Calculated properties

1. tetragonal Co2FeO4 (P4_122, No. 91): r²SCAN+U mean Co Bader volume 9.1 Å³, mean Fe Bader volume 7.5 Å³, mean O Bader volume 11.2 Å³
2. tetragonal CrMnFeGe (I-4m2, No. 119): r2SCAN mean Cr Bader volume 11.7 Å³, mean Mn Bader volume 12.1 Å³, mean Fe Bader volume 12.8 Å³, mean Ge Bader volume 17.4 Å³
3. tetragonal Cs2NbAt2Br4 (I4/mmm, No. 139): r²SCAN+rVV10 mean Cs Bader volume 38.7 Å³, mean Nb Bader volume 14.3 Å³, mean At Bader volume 49.8 Å³, mean Br Bader volume 38.2 Å³
4. rhombohedral Ba2RhGe (R3m, No. 160): r²SCAN+rVV10 mean Ba Bader volume 46.4 Å³, mean Rh Bader volume 27.1 Å³, mean Ge Bader volume 24.6 Å³
5. monoclinic Na2MgPaTe4 (P2/m, No. 10): r²SCAN+rVV10 mean Na Bader volume 10.1 Å³, mean Mg Bader volume 7.1 Å³, mean Pa Bader volume 23.1 Å³, mean Te Bader volume 48.7 Å³
6. K2PtCl6-type Rb2RuCl6: r²SCAN+rVV10 mean Rb Bader volume 26.1 Å³, mean Ru Bader volume 12.4 Å³, mean Cl Bader volume 28.5 Å³
7. trigonal RbAgRuF6 (P312, No. 149): r2SCAN mean Rb Bader volume 27.8 Å³, mean Ag Bader volume 21.6 Å³, mean Ru Bader volume 10.7 Å³, mean F Bader volume 16.5 Å³
8. Rb6Co3Cl14 (P1): r²SCAN+U+rVV10 mean Rb Bader volume 27.3 Å³, mean Co Bader volume 11.2 Å³, mean Cl Bader volume 33.9 Å³
9. monoclinic Na2CePuSe4 (P2/m, No. 10): r²SCAN+rVV10 mean Na Bader volume 9.7 Å³, mean Ce Bader volume 21.0 Å³, mean Pu Bader volume 21.6 Å³, mean Se Bader volume 38.2 Å³
10. monoclinic FeNi2Pd8 (C2/m, No. 12): r2SCAN mean Fe Bader volume 10.6 Å³, mean Ni Bader volume 11.1 Å³, mean Pd Bader volume 15.3 Å³
11. monoclinic CaCuRhO4 (C2/c, No. 15): r²SCAN+U mean Ca Bader volume 11.4 Å³, mean Cu Bader volume 10.5 Å³, mean Rh Bader volume 11.2 Å³, mean O Bader volume 12.2 Å³
12. orthorhombic CsCe2Se6 (Immm, No. 71): r²SCAN+rVV10 mean Cs Bader volume 37.6 Å³, mean Ce Bader volume 19.5 Å³, mean Se Bader volume 32.5 Å³
13. monoclinic Cs2AgU3S8 (Cm, No. 8): r²SCAN+rVV10 mean Cs Bader volume 39.0 Å³, mean Ag Bader volume 20.3 Å³, mean U Bader volume 19.2 Å³, mean S Bader volume 31.9 Å³
14. RbYScBr6 (P-31c): r²SCAN+rVV10 mean Rb Bader volume 29.5 Å³, mean Y Bader volume 15.0 Å³, mean Sc Bader volume 12.6 Å³, mean Br Bader volume 42.0 Å³
15. Cs2TaI2Br4 (I4/mmm): r²SCAN+rVV10 mean Cs Bader volume 37.9 Å³, mean Ta Bader volume 14.1 Å³, mean I Bader volume 46.0 Å³, mean Br Bader volume 37.7 Å³
16. trigonal Sr2Ca4La (P3m1, No. 156): r2SCAN mean Sr Bader volume 39.9 Å³, mean La Bader volume 65.7 Å³
17. KLiRuCl6 (P-31c): r²SCAN+rVV10 mean K Bader volume 21.7 Å³, mean Li Bader volume 3.5 Å³, mean Ru Bader volume 12.5 Å³, mean Cl Bader volume 31.3 Å³